At the DFT (LDA) level, a (110)-oriented orthorhombic GaAl2P3 surface [C222_1, orthorhombic] (5.2 Å slab) (remark: doubtful: it includes the strain energy of another functional's geometry) shows a surface energy of 1.16 J/m2.
At the DFT-HSE06 level, a (110)-oriented half-Heusler VRuSb surface [F-43m, cubic] (6.3 Å slab) (remark: doubtful: it includes the strain energy of another functional's geometry) shows a surface energy of 1.94 J/m2.
At the rVV10 level, a (100)-oriented tetragonal PdPtGe surface [I-4m2, tetragonal] (6.0 Å slab) (remark: doubtful: it includes the strain energy of another functional's geometry) shows a surface energy of 1.28 J/m2.
At the HSE12 level, the (100) surface of BeZn2Te3 [Imm2] (8.4 Å film) (remark: doubtful: it includes the strain energy of another functional's geometry) shows a surface energy of 0.31 J/m2.
According to HISS, a (100)-oriented tetragonal Cu2CdSiS4 surface [I-42m, tetragonal] (5.4 Å slab) (remark: doubtful: it includes the strain energy of another functional's geometry) has a surface energy of 0.82 J/m2.
According to DFT (LDA), a (100)-oriented tetragonal SrRu2GeAs surface [I4mm, tetragonal] (8.5 Å slab) (remark: doubtful: it includes the strain energy of another functional's geometry) has a surface energy of 1.79 J/m2.
At the DFT-r2SCAN level, a (100)-oriented orthorhombic Ni5Al3 surface [Pbam, orthorhombic] (7.4 Å slab) shows a surface energy of 2.40 J/m2.
According to PET-MAD-S 1.6 (machine-learned potential), a (100)-oriented tetragonal ScAsTe surface [P4/nmm, tetragonal] (5.8 Å slab) has a surface energy of 1.01 J/m2.
At the BEEF-vdW level, a (100)-oriented tetragonal InPO4 surface [I-4, tetragonal] (5.2 Å slab) (remark: doubtful: it includes the strain energy of another functional's geometry) shows a surface energy of 0.37 J/m2.
At the DFT-HSE06 level, a (11-20)-oriented α-Zr2N2S surface (3.6 Å slab) shows a surface energy of 1.53 J/m2.
According to PET-OMat-S (machine-learned potential), a (11-20)-oriented trigonal Li2UN2 surface [P-3m1, trigonal] (6.9 Å slab) has a surface energy of 1.02 J/m2.
At the SevenNet-l3i5 (machine-learned potential) level, a (010)-oriented monoclinic Ca3Pd4Sn2 surface [C2/m, monoclinic] (4.5 Å slab) shows a surface energy of 0.64 J/m2.
According to DFT-PBEsol, a (100)-oriented tetragonal LaIr2GaGe surface [P4/nmm, tetragonal] (12.6 Å slab) has a surface energy of 1.48 J/m2.
According to DFT-PBEsol, the (101) surface of Ag3Cu7 [P4/mmm] (8.4 Å film) has a surface energy of 1.58 J/m2.
At the DFT-r2SCAN level, a (11-20)-oriented rhombohedral Mg4ZnSe5 surface [R3m, rhombohedral] (6.2 Å slab) shows a surface energy of 0.54 J/m2.
At the r2SCAN+SOC level, a (101)-oriented tetragonal Zr5Mo surface [P4/mmm, tetragonal] (9.5 Å slab) (remark: doubtful: it includes the strain energy of another functional's geometry) shows a surface energy of 1.89 J/m2.